MACE-MPA-0 (machine-learned potential) run on Ga4Al2N3AsP2 (R3) finished: volume per atom = 15.8 Å³ per atom
SCAN+rVV10 run on Br5 Cl1 Rb2 Zr1 (I4mm) finished: formation energy per atom = -2.08 eV/atom
MACE-MPA-0 (machine-learned potential) run on Co5 Ni4 Rh1 (P3m1) finished: volume per atom = 11.4 Å³ per atom
GGA-PBEsol run on Cs6 Nb1 Po8 Ta1 (P-43m) finished: hole eff. mass (directional harmonic avg.) = 0.858 m_0, median optical transition energy E_med = 3.574 eV
MACE-MPA-0 (machine-learned potential) run on B4 Mn1 (Pnnm), uniaxially strained by +1.5% along [001], zero transverse strain finished: strain energy Es = 1.680 meV/atom, uniaxial stress σ (positive in tension) = 4.862 GPa
r2SCAN+rVV10 run on Se4 Sn3 Te2 (Cm), at 4.5 gigapascals finished: D(E) averaged from about 0.2 eV below to about 0.2 eV above EF = 0.332 states/eV per atom
GGA-PBEsol run on Ge3 Mo5 (I4/mcm), uniaxially strained by -2.25% along [110], zero transverse strain finished: D(E) averaged from about 0.4 eV below to about 0.4 eV above EF = 0.666 states/eV per atom, strain energy Es = 10.25 meV/atom, uniaxial stress σ (positive in tension) = -10.16 GPa
HSE run on Cu2 La1 O4 Y1 (P-3m1) finished: unit-cell edge length a = 3.680 angstrom, cell parameter along the c axis = 11.41 angstrom, calculated density = 5.197 g/cm³, average nearest-neighbor distance = 1.955 angstrom
RPA@r2SCAN run on Ca1 Cu2 O3 (Cmmm) (remark: doubtful: it includes the strain energy of another functional's geometry) finished: formation energy per atom = -1.49 eV/atom
WC run on Ir6 Mo1 Nb1 (P-6m2), under uniaxial strain of +2.4% in the [1-100] direction finished: calculated VBM–CBM gap = 0.00 eV
RPA@r2SCAN run on As1 Sb1 Y2 (P4/mmm) finished: formation energy per atom = -1.50 eV/atom
GGA-PBEsol run on Mg4CuPdGe2 (P-6m2), +2% uniaxial strain along [1-100] finished: volume per atom = 17.6 Å³ per atom
rMS-RPBEl run on Y3Pd2Al7 (R-3m), +2% uniaxial strain along [0001] finished: D(E) averaged from about 0.4 eV below to about 0.4 eV above EF = 0.464 states/eV per atom, strain energy Es = 3.528 meV/atom, uniaxial stress σ (positive in tension) = 3.073 GPa
r²SCAN run on Ga2 Se6 Zn3 (R3), +2% biaxial (10-10) strain at constant perpendicular cell length finished: average nearest-neighbor distance = 2.424 angstrom, min. Ga–1NN distance = 2.431 angstrom, first-shell Ga bond distance (max.) = 2.474 angstrom
PET-OMAD-S (machine-learned potential) run on Li3AgSc4Se8 (P-3m1) finished: lowest zone-centre optic mode frequency (negative when imaginary) = 48.41 cm^-1
rev-vdW-DF2 run on Cu1 O6 Sn3 Zn2 (Cmm2) finished: magnetic moment per atom = 0.08 μB/atom